{"compound": "1L arsenene contacted by Pt3Sn(111)", "method": "r²SCAN+rVV10", "W_ad (unrelaxed) [J/m2]": 1.480, "monolayer–substrate separation [Å]": 2.456, "contact work function [eV]": 5.000, "ΔE_vac on adding the sheet [eV]": -0.548}
{"compound": "1L MoSSe (Se side down) contacted by Fe(100)", "method": "r²SCAN+rVV10", "W_ad (unrelaxed) [J/m2]": 1.108, "monolayer–substrate separation [Å]": 2.444, "contact work function [eV]": 3.842, "ΔE_vac on adding the sheet [eV]": 1.143}